- Mg2La2Ag2SiGe3 (No. 5): GGA-PBEsol bulk modulus K 78 GPa
- Zr3Ti3SiAs2 (P-62m): SevenNet-0 (machine-learned potential) bulk modulus K 123 GPa